First-principles data

We ran HSE06 on Mg2Y3In (P-3m1) and found that its density of states N(E) averaged over approximately EF ± 0.4 eV is 0.626 states/eV per atom.
When Cd3SnSe4 (Pm-3m) is calculated with MS-PBEl, the density of states N(E) averaged over approximately EF ± 0.4 eV is 0.155 states/eV per atom and the mixing enthalpy with respect to Fm-3m CdSe and Fm-3m SnSe is -3.892 meV/atom.
When ordered PtS0.5Se1.25Te0.25 (P3m1) (+1.5% biaxial strain in the (0001) plane) is calculated with r2SCAN+rVV10, the density of states N(E) averaged over approximately EF ± 0.4 eV is 0.264 states/eV per atom.
We ran PBEsol+D3(BJ) on Au10ZnAg (C2/m) and found that its density of states N(E) averaged over approximately EF ± 0.4 eV is 0.287 states/eV per atom.
When ordered W0.5Mo0.5Ge0.25Si1.75 (P4mm) is calculated with SOGGA11, the density of states N(E) averaged over approximately EF ± 0.4 eV is 0.128 states/eV per atom.
We ran WC on CsCl-type RuSi and found that its density of states N(E) averaged over approximately EF ± 0.4 eV is 0.164 states/eV per atom.
When Pt2Cu5Ni (I4/mmm) is calculated with PBEsol+SOC, the density of states N(E) averaged over approximately EF ± 0.4 eV is 0.870 states/eV per atom.
When LaHf2Zn3In6 (C2/m) is calculated with PBEsol, the density of states N(E) averaged over approximately EF ± 0.4 eV is 0.360 states/eV per atom.
We ran AM05 on ZnGaSnBi2Sb (Imm2) (remark: doubtful) and found that its density of states N(E) averaged over approximately EF ± 0.4 eV is 0.168 states/eV per atom.
We ran SCAN+rVV10 on Hf4In (Immm) and found that its density of states N(E) averaged over approximately EF ± 0.4 eV is 0.908 states/eV per atom.
When NiAu4 (I4/m) is calculated with PBEsol (remark: doubtful: the average over energy may be far from the value at the Fermi level itself, and can even change the other way), the density of states N(E) averaged over approximately EF ± 0.4 eV is 0.726 states/eV per atom.
We ran r²SCAN on LiCaZn4Ga2Al2 (C222) and found that its density of states N(E) averaged over approximately EF ± 0.4 eV is 0.346 states/eV per atom and its highest Γ-point phonon frequency of the simulation cell is 285.0 1/cm.